| Compound | Symmetry | Theory | Effective mass of electrons [m_e] |
|---|---|---|---|
| C12H12CoN8O2 | P21/c | r²SCAN+rVV10 | 13.00 |
| Ca2SiB2O7 | P-421m | r2SCAN meta-GGA | 0.61 |
| C14H14Br2O2Se | P-1 | r²SCAN+rVV10 | 5.60 |
| Rb3Li2GaMo4O16 | I-42d | r2SCAN meta-GGA | 2.90 |
| cubic FeS2 | - | r2SCAN meta-GGA | 0.46 |
| AgSbF4 | I41md | r2SCAN meta-GGA | 1.50 |
| WO(P2O7) | Pnma | r²SCAN+rVV10 | 1.40 |
| CsAuF4 | Immm | r2SCAN meta-GGA | 3.80 |
| PbAc2CoO6 | P21/c | r²SCAN+U | 0.52 |
| Fr3MnF6 | I4/mmm | r²SCAN+U | 3.20 |
| Na10SrSi12 | I-43m | r2SCAN meta-GGA | 0.63 |
| Rb2Ag2SrBr6 | C2/m | r²SCAN+rVV10 | 0.41 |
| RbTaWO6 | Ima2 | r2SCAN meta-GGA | 2.00 |
| C4H14Al2N2O10P2 | P21/c | r²SCAN+rVV10 | 0.74 |
| PbGeO3 | R-3 | r2SCAN meta-GGA | 0.61 |
| Tl3Ce2NpSe6 | C2/m | r²SCAN+rVV10 | 13.00 |